DFT results

free-standing wz-ZnO(0001) (bulk space group P6_3mc, thickness of 2 cation layers), 2×2 cell, with 2 × (OH⁻ added on the positive face and H⁺ added on the negative face) per 36 Å² cell by HSE06 on r2SCAN+rVV10 geometries (remark: not checked against measurements; rough, as the bare film leaves this phase) → formation energy per pair of surface charges from the clean film and H2O (negative when energetically favoured) -0.554 eV
gaseous TaF4(NHMe), name: tetrafluoro(methylamido)tantalum by ωB97M-V without VV10//ωB97X-D3(BJ) → molecular dipole moment 3.02 D
Ta in Im-3m, unsupported nanowire of diameter 1.09 nm with its axis along [110], made, 24 atoms per repeat, 300 K, current along the wire by DFT-r2SCAN (remark: not checked against measurements; magnetic here, unlike the bulk, perhaps spuriously; functionals differ widely on its moments) → ballistic conductance 5.38 G₀, specific ballistic conductance Gb/A 0.449 ×10¹⁵ S/m², specific ballistic conductance (G/A) divided by its bulk value 0.264, relative conductivity σ/σ_bulk (constant-τ approximation, same τ for both) 0.112, fraction of the ballistic conductance carried by the more conductive spin channel 50 %
RhSi in Pnma, H(i), another low site, H next to 2 Rh and 2 Si, 1.55 Å from the nearest ideal Rh site by DFT-r2SCAN (remark: not checked against measurements) → ΔE without ZPE vs. the lowest-energy r2SCAN site (H next to 3 Rh and 3 Si) 0.10 eV
restructured amorphous InGaZnO4 bearing OH groups, of which 1.7 per nm² have been replaced with bromine, 1.16 nm² cell by r2SCAN+rVV10 (remark: from a provisional projection; one patch of a glass that a learned potential made) → average Br–In ICOHP of added Br bonded to 1 In -5.00 eV, mean BO(Br–In) by ICOBI, added Br bonded to 1 In 0.74
one Ag atom on a free-standing 1H-MoSe2 sheet with an isolated Mo vacancy, where it lands, in a periodic sheet of 80 atoms by HSE06+rVV10 on r2SCAN+rVV10 geometries → E_HOMO − E_vac (atom side) -5.46 eV, E_LUMO vs. vacuum level on the side with the atom -4.83 eV
m-HfO2, nearest-neighbor Al(Hf)–H(i) pair, net spin 1 μB at charge -1 and 0 μB at charge -2, in a metastable form at charge -1 by DD-r2SCAN + one-dimensional multiphonon theory with HSE06 coupling (remark: one charge is never the lowest (negative U); it has rearranged away from the named sites; one vibration describes it poorly; the host also self-traps holes; other routes probably dominate; near or past the s-wave limit, so it only shows fast capture; depends on where the coupling is taken; such values missed their lab check badly, and real capture can be far faster) → hole capture cross-section σp at 300 K via direct multiphonon emission, defect charge q = -2 before capture 7.7e-19 cm²
zinc-blende SiGe in F-43m, Va(Ge), an ordered alloy, charge 0 by DFT-r2SCAN (remark: such values missed their lab check; metastable, as the same atoms form a lower defect; one k-point can split like atoms by about 0.3 eV) → average change in germanium 2p binding energy from its perfect-crystal value for 2 atoms 3.6 Å from the defect center (initial-state approximation) 0.23 eV, average change in germanium 2p binding energy from its perfect-crystal value for 2 atoms 3.7 Å from the defect center (initial-state approximation) 0.22 eV, mean Ge 2p BE shift vs. defect-free bulk in the initial-state approximation (4 atoms 3.9 Å from the defect centre, lower-valued of 2 groups at this distance) -0.14 eV, germanium 2p initial-state chemical shift in binding energy, referenced to the perfect lattice and averaged over the 4 atoms in the higher-valued of 2 distinct sets lying 3.9 Å from the centre of the defect -0.06 eV